Q: What does DFT (r2SCAN) give for Co_Ni at the Σ11 (113)[1-10] symmetric tilt grain boundary in CaF2-type NiSi<sub>2</sub> (1 solute atom per 0.72 nm²) (remark: not checked against measurements; the cut leaves faces that lie above the crystal's plain ones)?
A: The Rice-Wang ΔW<sub>sep</sub> per solute, most favorable free-surface site on either side of the fracture (< 0 embrittling) is 0.09 eV, the change in work of separation per area, solute in the most favourable surface site on either side of the fracture is 0.02 J/m² and the surface segregation energy from a substitutional site in bulk NiSi<sub>2</sub>, solute at its most stable site on either fracture surface (negative if bound) is 0.32 eV.

Task: estimate the RPBE result for Pd solute at the Σ7(21-30)[0001] STGB in hcp Ru (1 solute atom per 0.61 nm²) (remark: only its sign in r2SCAN was checked against measurements; the host has moments that may be an artifact).
Answer: Rice-Wang ΔW<sub>sep</sub> per solute, most favorable free-surface site on either side of the fracture (< 0 embrittling) -0.66 eV

Q: What does DFT-PBEsol give for Ca at the Σ3 (111)[1-10] symmetric tilt grain boundary in fcc Cu (one solute atom per 0.66 nm²) (remark: only its sign in r2SCAN was checked against measurements)?
A: The Rice-Wang ΔW<sub>sep</sub> per solute, most favorable free-surface site on either side of the fracture (< 0 embrittling) is -2.43 eV.

Task: estimate the RPBE result for Ar at the Σ7 [-111] symmetric tilt boundary with a (321) boundary plane in bcc Mo (1 solute atom per 0.93 nm²) (remark: only its sign in r2SCAN was checked against measurements).
Answer: Rice-Wang strengthening energy per solute atom (positive = strengthening, negative = embrittling), solute left at its as-cleaved site -4.92 eV

Task: estimate the DFT-PBEsol result for Ge substituting for Al at the Σ3 (111)[1-10] symmetric tilt grain boundary in CsCl-type RuAl (one solute atom per 0.62 nm²) (remark: not checked against measurements; the fracture surfaces are metastable).
Answer: Rice-Wang strengthening energy per solute atom (positive = strengthening, negative = embrittling), solute left at its as-cleaved site -0.63 eV

Q: What does DFT (r2SCAN) give for Ag-segregated Cu(111)/W(110) coincidence interface (1 solute per 1.11 nm², 10:8 surface unit cell match, twist angle 5.3°, W strain -0.3% and -2.3%) (remark: this method missed its lab check; an idealized interface, with no sites tried inside the W; the conductor would break within itself first)?
A: The Rice-Wang ΔW<sub>sep</sub> per solute, solute retained on the cleaved Cu surface (< 0 embrittling) is -0.53 eV and the work of separation with solute minus that without, per area (solute on the Cu side of the fracture) is -0.08 J/m².

Q: What does DFT (r2SCAN) give for Ni on the Si site at the (114)[1-10] symmetric tilt grain boundary in C11b WSi<sub>2</sub> (1 solute atom per 0.82 nm²) (remark: not checked against measurements; the fracture surfaces are metastable)?
A: The Rice-Wang strengthening energy per solute atom (positive = strengthening, negative = embrittling), solute left at its as-cleaved site is 1.62 eV, the change in ideal work of separation per area, solute remaining where cleavage leaves it is 0.32 J/m² and the segregation energy at the free surface without solute redistribution after cleavage, zero at a substitutional site in bulk WSi<sub>2</sub> (negative = segregates) is -0.36 eV.

Q: What does DFT (r2SCAN) give for interstitial C at the coincidence interface of Al-terminated θ-CuAl2(001) with Ta-terminated WC-type TaN(0001) (one solute atom per 1.08 nm², matched at 3:15 surface cells, rotated by 15°, TaN strained by 0.1% and -3.7%) (remark: this method missed its lab check; an idealized interface, with no sites tried inside the TaN; the fracture surfaces are metastable; may depend strongly on the coverage; the host has moments that may be an artifact; the conductor would break within itself first)?
A: The Δ(2γ_int) per solute atom in the Rice-Wang model, solute on the CuAl<sub>2</sub> fracture surface (negative = embrittling) is -0.32 eV and the areal change in work of separation caused by the solute (negative if embrittling), solute on the CuAl<sub>2</sub> fracture surface is -0.05 J/m².

Q: What does RPBE give for argon segregated at the Mo(001)∥TiN(001) coincidence interface (area per solute 0.79 nm², supercell with 8:9 surface cells, rotation angle 45°, in-plane strains in TiN of -0.7% and -0.7%) (remark: the same calculation in r2SCAN missed its lab check; an idealized interface, with no sites tried inside the TiN; a lower, rearranged form isn't counted)?
A: The Rice-Wang ΔW<sub>sep</sub> per solute, solute retained on the cleaved Mo surface (< 0 embrittling) is -4.87 eV.

Task: estimate the rev-vdW-DF2 result for Cl-doped Mo(110)/bilayer graphene coincidence interface (solute coverage of one atom per 1.12 nm², surface unit cells matched 16:22, relative rotation 6.2°, -0.1% and -2.6% strain on graphene) (remark: the same calculation in r2SCAN missed its lab check; an idealized interface, with no sites tried inside the graphene; a lower, rearranged form isn't counted).
Answer: Rice-Wang ΔW<sub>sep</sub> per solute, solute retained on the cleaved Mo surface (< 0 embrittling) -2.56 eV

Task: estimate the DFT (r2SCAN) result for Zr substituting for Al at the (112)[1-10] symmetric tilt grain boundary in θ-CuAl2 (one solute atom per 0.83 nm²) (remark: not checked against measurements; the fracture surfaces are metastable).
Answer: Rice-Wang strengthening energy per solute atom (positive = strengthening, negative = embrittling), solute left at its as-cleaved site 1.81 eV, change in ideal work of separation per area, solute remaining where cleavage leaves it 0.35 J/m² and segregation energy at the free surface without solute redistribution after cleavage, zero at a substitutional site in bulk CuAl<sub>2</sub> (negative = segregates) 1.51 eV

Task: estimate the RPBE result for In at the coincidence interface of Cu(001) with TiN(001) (one solute atom per 0.83 nm², matched at 13:9 surface cells, rotated by 33.7°, TiN strained by 1.5% and 1.5%) (remark: the same calculation in r2SCAN missed its lab check; an idealized interface, with no sites tried inside the TiN).
Answer: Rice-Wang ΔW<sub>sep</sub> per solute, solute retained on the cleaved Cu surface (< 0 embrittling) -0.46 eV

Q: What does RPBE give for Cl at the Ir(111)/TaN(0001) coincidence interface with N-terminated WC-type TaN (area per solute 1.02 nm², supercell with 16:13 surface cells, rotation angle 13.9°, in-plane strains in TaN of 2.7% and 2.7%) (remark: the same calculation in r2SCAN missed its lab check; an idealized interface, with no sites tried inside the TaN; the fracture surfaces are metastable)?
A: The Rice-Wang ΔW<sub>sep</sub> per solute, solute retained on the cleaved Ir surface (< 0 embrittling) is -2.46 eV.

Q: What does DFT (r2SCAN) give for Sn at the coherent interface of Ir(111) with Ru(0001) (one solute atom per 0.77 nm², matched at 1:1 surface cells, rotated by 0°, Ru strained by 0.5% and 0.5%) (remark: this method missed its lab check; an idealized interface, with no sites tried inside the Ru; the conductor would break within itself first)?
A: The Rice-Wang ΔW<sub>sep</sub> per solute, solute retained on the cleaved Ir surface (< 0 embrittling) is -2.07 eV and the work of separation with solute minus that without, per area (solute on the Ir side of the fracture) is -0.43 J/m².

Q: What does RPBE give for interstitial Cu at the Σ5 (210)[001] symmetric tilt grain boundary in rock-salt TiN (1 solute atom per 0.80 nm²) (remark: not checked against measurements)?
A: The Rice-Wang ΔW<sub>sep</sub> per solute, most favorable free-surface site on either side of the fracture (< 0 embrittling) is 0.15 eV.

Q: What does RPBE give for Sn segregated to the coincidence interface between Mo(110) and body-centered cubic Ta(110) (1 solute per 0.63 nm², 9:8 surface unit cell match, twist angle 19.5°, Ta strain 1.1% and 1.1%) (remark: the same calculation in r2SCAN missed its lab check; an idealized interface, with no sites tried inside the Ta; an atom of the conductor has entered the other material)?
A: The Rice-Wang ΔW<sub>sep</sub> per solute, solute retained on the cleaved Mo surface (< 0 embrittling) is -2.76 eV.

Task: estimate the DFT-PBEsol result for P at the coincidence interface of W(001) with TiN(001) (one solute atom per 0.80 nm², matched at 8:9 surface cells, rotated by 45°, TiN strained by -0.2% and -0.2%) (remark: the same calculation in r2SCAN missed its lab check; an idealized interface, with no sites tried inside the TiN).
Answer: Δ(2γ_int) per solute atom in the Rice-Wang model, solute on the TiN fracture surface (negative = embrittling) 1.77 eV

Q: What does rev-vdW-DF2 give for Ta at the coincidence interface of Rh(111) with two sheets of graphene (one solute atom per 0.81 nm², matched at 13:16 surface cells, rotated by 13.9°, graphene strained by -1.6% and -1.6%) (remark: the same calculation in r2SCAN missed its lab check; an idealized interface, with no sites tried inside the graphene)?
A: The Rice-Wang strengthening energy per solute atom (negative if embrittling) with the solute on the graphene fracture surface is 9.23 eV.

Q: What does RPBE give for Mg at the Σ5 (310)[001] symmetric tilt grain boundary in fcc Rh (one solute atom per 0.91 nm²) (remark: only its sign in r2SCAN was checked against measurements)?
A: The Rice-Wang ΔW<sub>sep</sub> per solute, most favorable free-surface site on either side of the fracture (< 0 embrittling) is -0.46 eV.

Task: estimate the DFT (r2SCAN) result for Ag substituting for Ir at the Σ5 (310)[001] symmetric tilt grain boundary in CsCl-type IrAl (one solute atom per 0.85 nm²) (remark: not checked against measurements).
Answer: Rice-Wang ΔW<sub>sep</sub> per solute, most favorable free-surface site on either side of the fracture (< 0 embrittling) -0.96 eV, change in work of separation per area, solute in the most favourable surface site on either side of the fracture -0.18 J/m² and surface segregation energy from a substitutional site in bulk IrAl, solute at its most stable site on either fracture surface (negative if bound) -1.83 eV